Calculated properties

crystal & system & method & remark & initial-state part of the O 1s shift (relative to the substrate's own line) [eV] \\
\hline
low-cristobalite SiO$_2$ (101) facet terminated by single silanols at 4.9/nm² & O atom (in C9H24N3O3Zr; bonded to 2 O) of the adsorbed product of the step O-Zr(NEtMe)3* + O3 → O-Zr(NEtMe)2(NMeCHMe-OOOH)* (earlier: Zr(NEtMe)4 binds at O-H and loses NEtMe as HNEtMe), coverage 0.61 per nm² & r2SCAN ΔSCF on r2SCAN+rVV10 geometries & its lab check passed, but had no case like this; the product may have lower forms & 3.19 \\